SnGe$_{7}$C$_{2}$ (100) surface (#119), 5.6 Å film | HISS (remark: doubtful: the cells may differ in a second way, such as a distortion that only some of them made, so their differences needn't come from the stated change) | DOS within ~0.2 eV of E$_{F}$: 0.275 states/eV per atom
Pd$_{3}$Pt$_{2}$Fe$_{4}$ (001) surface (#12), 15.3 Å film | r2SCAN | average nearest-neighbor distance ⟨d$_{NN}$⟩: 2.631 Å | slab thickness between the outermost nuclei: 14.59 Å | smallest interatomic separation: 2.606 Å
GaIn$_{2}$PSb$_{2}$ (11$\bar{2}$0) surface (#156), 6.5 Å film | TASK | ionization potential: 4.91 eV
cuprite copper(I) oxide, Re substituting for Cu (Re$_{Cu}$), 1 in 16 | MS1 (remark: doubtful: it includes the strain energy of another functional's geometry) | substitution energy: 4.03 eV
Hf$_{2}$MgS$_{4}$ (001) surface (#12), 11.0 Å film | BLYP | workfunction: 4.54 eV
Al$_{2}$In$_{3}$N$_{4}$As (11$\bar{2}$0) surface (#160), 7.0 Å film | HSEsol (remark: doubtful: it includes the strain energy of another functional's geometry) | E$_{surf}$: 1.00 J m-2
Mg$_{6}$SiO$_{8}$ (#225), Sb substituting for Mg (Sb$_{Mg}$), 1 in 12 | r²SCAN+D4 (remark: doubtful: the moment doesn't fit the electron count, so bands are partly filled on this k-mesh) | net spin magnetic moment per cell: 0.625 μB | largest local spin magnetic moment μ$_{spin}$: 0.124 μB
Tl$_{2}$KBr$_{3}$ (010) surface (#71), 13.1 Å film | HSE06 | computed E$_{g}$: 3.95 eV
Ti$_{2}$Se (110) surface (#12), 9.8 Å film | rev-vdW-DF2 | computed E$_{g}$: 0.00 eV
orthorhombic cesium lead bromide | r2SCAN | electron effective mass m*: 0.67 m0
ZnHf$_{2}$N, thin film exposing the (11$\bar{2}$0) face, about 10 Å thick (on the ordered crystal's own axes) | PBEsol | cell length a: 5.536 Å | cell parameter along the b axis: 7.082 Å | average nearest-neighbor distance ⟨d$_{NN}$⟩: 2.311 Å | thickness excluding van der Waals radii: 7.897 Å
L10 CuAu (101) surface (#123), 11.1 Å film | HSE06 | computed E$_{g}$: 0.00 eV